HfO2/SiO2 on Si0.75Ge0.25(001) strained to Si, added Sb atom (bonded to 2 Ge at 2.59 to 2.60 Å and 1 Si at 2.63 Å; 0.2 Å into the Si0.75Ge0.25 from the Si0.75Ge0.25/SiO2 interface at the channel's lower face) at a Si dangling bond (backed by two Ge and one Si) with Sb in place of the Si (charge 0; 0.2 Å into the Si0.75Ge0.25 from the Si0.75Ge0.25/SiO2 interface at the channel's lower face) in a stack by r2SCAN ΔSCF on HSE06 geometries (remark: atoms' shifts narrowly missed their lab check; one small model of the interface; the alloy is an ordered stand-in) => Sb 3d binding energy measured from the Si₀.₇₅Ge₀.₂₅ valence-band maximum minus that of gaseous SbH₃ measured from the vacuum level -7.88 eV